DFT results

Task: estimate the DFT (r2SCAN) result for 197Au Mössbauer spectroscopy of Sc3Mg3PdAu2 (P-62m).
Answer: Au Mössbauer ΔEQ 1.46 mm/s, Vzz(Au) 13.8 ×10²¹ V/m² and Au-site field-gradient asymmetry parameter 0.00

Q: What does DFT (r2SCAN) give for 197Au Mössbauer spectroscopy of Sc2TiAuO (P4/mmm)?
A: The Au Mössbauer ΔEQ is 0.64 mm/s, the Vzz(Au) is 6.04 ×10²¹ V/m² and the Au-site field-gradient asymmetry parameter is 0.00.

Q: What does DFT (r2SCAN) give for the 197Au Mössbauer spectrum of Ti3AuAl2 (P4/mmm)?
A: The Au Mössbauer ΔEQ is -2.19 mm/s, the Vzz(Au) is -20.6 ×10²¹ V/m² and the Au-site field-gradient asymmetry parameter is 0.00.

Q: What does DFT (r2SCAN) give for 197Au Mössbauer spectroscopy of Sr2Pd3AuZn4 (P-4m2)?
A: The Au Mössbauer ΔEQ is 2.29 mm/s, the Vzz(Au) is 21.6 ×10²¹ V/m² and the Au-site field-gradient asymmetry parameter is 0.00.

Task: estimate the DFT (r2SCAN) result for the 193Ir Mössbauer spectrum of Ba3IrO6 (Fm-3m).
Answer: Ir Mössbauer ΔEQ 0.00 mm/s, Vzz(Ir) 0.028 ×10²¹ V/m² and Ir-site field-gradient asymmetry parameter 0.00

Task: estimate the DFT (r2SCAN) result for 193Ir Mössbauer spectroscopy of Mg3Ru2IrSn3 (P-62m).
Answer: Ir Mössbauer ΔEQ 2.76 mm/s, Vzz(Ir) 17.9 ×10²¹ V/m² and Ir-site field-gradient asymmetry parameter 0.00

Q: What does DFT (r2SCAN) give for the 193Ir Mössbauer spectrum of Zr4IrGa (P4/mcc)?
A: The Ir Mössbauer ΔEQ is -4.11 mm/s, the Vzz(Ir) is -26.6 ×10²¹ V/m² and the Ir-site field-gradient asymmetry parameter is 0.00.

Q: What does DFT (r2SCAN) give for 197Au Mössbauer spectroscopy of TaPd3Au (C2/m)?
A: The Au Mössbauer ΔEQ is -0.98 mm/s, the Vzz(Au) is -8.43 ×10²¹ V/m² and the Au-site field-gradient asymmetry parameter is 0.76.

Q: What does DFT (r2SCAN) give for 193Ir Mössbauer spectroscopy of Y3Ir2Zn (P4/mmm)?
A: The Ir Mössbauer ΔEQ is -0.71 mm/s, the Vzz(Ir) is -4.63 ×10²¹ V/m² and the Ir-site field-gradient asymmetry parameter is 0.00.

Q: What does DFT (r2SCAN) give for 197Au Mössbauer spectroscopy of SrLaAu4 (Immm)?
A: The Au Mössbauer ΔEQ is 3.02 mm/s, the Vzz(Au) is 28.3 ×10²¹ V/m² and the Au-site field-gradient asymmetry parameter is 0.18.

Q: What does DFT (r2SCAN) give for 193Ir Mössbauer spectroscopy of HfIrPdZn (I-4m2)?
A: The Ir Mössbauer ΔEQ is 0.57 mm/s, the Vzz(Ir) is 3.67 ×10²¹ V/m² and the Ir-site field-gradient asymmetry parameter is 0.00.

Task: estimate the DFT (r2SCAN) result for 193Ir Mössbauer spectroscopy of Ba6IrPt2 (R-3).
Answer: Ir Mössbauer ΔEQ -0.44 mm/s, Vzz(Ir) -2.83 ×10²¹ V/m² and Ir-site field-gradient asymmetry parameter 0.00

Task: estimate the DFT (r2SCAN) result for 193Ir Mössbauer spectroscopy of Sc3IrPd2 (Cmmm).
Answer: Ir Mössbauer ΔEQ 0.26 mm/s

Q: What does DFT (r2SCAN) give for 193Ir Mössbauer spectroscopy of La4RuIr2 (C2/m)?
A: The Ir Mössbauer ΔEQ is -5.32 mm/s, the Vzz(Ir) is -32.4 ×10²¹ V/m² and the Ir-site field-gradient asymmetry parameter is 0.64.

Task: estimate the DFT (r2SCAN) result for 197Au Mössbauer spectroscopy of Mg5IrAu2 (Pbam).
Answer: Au Mössbauer ΔEQ 2.15 mm/s, Vzz(Au) 20.3 ×10²¹ V/m² and Au-site field-gradient asymmetry parameter 0.11

Q: What does r2SCAN+rVV10 give for 197Au Mössbauer spectroscopy of AuSbSe (Pc)?
A: The Au Mössbauer ΔEQ is 2.79 mm/s, the Vzz(Au) is 25.8 ×10²¹ V/m² and the Au-site field-gradient asymmetry parameter is 0.34.

Task: estimate the DFT (r2SCAN) result for the 193Ir Mössbauer spectrum of Sc4MgIr2Cu (R-3m).
Answer: Ir Mössbauer ΔEQ -0.22 mm/s, Vzz(Ir) -1.40 ×10²¹ V/m² and Ir-site field-gradient asymmetry parameter 0.00

Q: What does r2SCAN+rVV10 give for the 197Au Mössbauer spectrum of PtAu2F6 (P21/c)?
A: The Au Mössbauer ΔEQ is 0.86 mm/s, the Vzz(Au) is 7.68 ×10²¹ V/m² and the Au-site field-gradient asymmetry parameter is 0.61.

Q: What does DFT (r2SCAN) give for 193Ir Mössbauer spectroscopy of Y2Fe3Ir2B4 (Fmmm)?
A: The Ir Mössbauer ΔEQ is 3.25 mm/s, the Vzz(Ir) is 21.1 ×10²¹ V/m² and the Ir-site field-gradient asymmetry parameter is 0.01.

Task: estimate the DFT (r2SCAN) result for the 197Au Mössbauer spectrum of Ag3Au (Pmmn).
Answer: Au Mössbauer ΔEQ -0.05 mm/s

Q: What does DFT (r2SCAN) give for 193Ir Mössbauer spectroscopy of Fe5Ir4 (I4/mmm)?
A: The Ir Mössbauer ΔEQ is -0.71 mm/s, the Vzz(Ir) is -4.34 ×10²¹ V/m² and the Ir-site field-gradient asymmetry parameter is 0.63.

Q: What does DFT (r2SCAN) give for 197Au Mössbauer spectroscopy of La2AuAl (P4/mmm)?
A: The Au Mössbauer ΔEQ is -0.07 mm/s, the Vzz(Au) is -0.71 ×10²¹ V/m² and the Au-site field-gradient asymmetry parameter is 0.00.

Q: What does DFT (r2SCAN) give for 193Ir Mössbauer spectroscopy of La6IrAg2 (P21/c)?
A: The Ir Mössbauer ΔEQ is -1.62 mm/s, the Vzz(Ir) is -9.65 ×10²¹ V/m² and the Ir-site field-gradient asymmetry parameter is 0.76.

Task: estimate the DFT (r2SCAN) result for 197Au Mössbauer spectroscopy of Sc2FeAuC (P4/mmm).
Answer: Au Mössbauer ΔEQ 0.50 mm/s, Vzz(Au) 4.75 ×10²¹ V/m² and Au-site field-gradient asymmetry parameter 0.00

Task: estimate the DFT (r2SCAN) result for 197Au Mössbauer spectroscopy of MoPd9Au2 (P4/mmm).
Answer: Au Mössbauer ΔEQ 0.30 mm/s, Vzz(Au) 2.86 ×10²¹ V/m² and Au-site field-gradient asymmetry parameter 0.00

Q: What does DFT (r2SCAN) give for 193Ir Mössbauer spectroscopy of SrIr4Sn6 (I-42m)?
A: The Ir Mössbauer ΔEQ is 1.29 mm/s, the Vzz(Ir) is 7.82 ×10²¹ V/m² and the Ir-site field-gradient asymmetry parameter is 0.66.

Task: estimate the r2SCAN+rVV10 result for 197Au Mössbauer spectroscopy of AuI3 (P-1).
Answer: Au Mössbauer ΔEQ -0.53 mm/s, Vzz(Au) -4.69 ×10²¹ V/m² and Au-site field-gradient asymmetry parameter 0.65

Q: What does DFT (r2SCAN) give for the 193Ir Mössbauer spectrum of V2IrB2 (Pnnm)?
A: The Ir Mössbauer ΔEQ is 2.99 mm/s, the Vzz(Ir) is 19.4 ×10²¹ V/m² and the Ir-site field-gradient asymmetry parameter is 0.09.

Task: estimate the DFT (r2SCAN) result for 193Ir Mössbauer spectroscopy of Sc6IrBi2 (P-62m).
Answer: Ir Mössbauer ΔEQ 3.19 mm/s, Vzz(Ir) 20.7 ×10²¹ V/m² and Ir-site field-gradient asymmetry parameter 0.00

Q: What does r2SCAN+rVV10 give for 193Ir Mössbauer spectroscopy of La3IrSe2 (Fddd)?
A: The Ir Mössbauer ΔEQ is -7.07 mm/s, the Vzz(Ir) is -44.9 ×10²¹ V/m² and the Ir-site field-gradient asymmetry parameter is 0.36.

Task: estimate the r2SCAN+rVV10 result for the 193Ir Mössbauer spectrum of IrBi3 (Im-3).
Answer: Ir Mössbauer ΔEQ -0.07 mm/s, Vzz(Ir) -0.46 ×10²¹ V/m² and Ir-site field-gradient asymmetry parameter 0.00

Task: estimate the DFT (r2SCAN) result for the 193Ir Mössbauer spectrum of IrCu3Zn (P21/m).
Answer: Ir Mössbauer ΔEQ 0.18 mm/s, Vzz(Ir) 1.18 ×10²¹ V/m² and Ir-site field-gradient asymmetry parameter 0.22